With r2SCAN, we obtain for Hf2Cu4ZnAl (P-3m1) a CIELAB lightness L* of 75, a CIELAB a* (+ red, − green) of -2, a CIELAB b* of 0.00 and a chroma C* of 2.